DFT results

r²SCAN+rVV10 predicts that Ag2HgGeTe2S2 (C2) has a vibrational contribution to the free energy at 50 K of 23 meV atom⁻¹, a vibrational contribution to the free energy at 100 K of 14 meV atom⁻¹, a vibrational contribution to the free energy at 200 K of -16 meV atom⁻¹, a vibrational contribution to the free energy at 298 K of -56 meV atom⁻¹, a vibrational contribution to the free energy at 600 K of -225 meV atom⁻¹ and a vibrational contribution to the free energy at 1000 K of -509 meV atom⁻¹.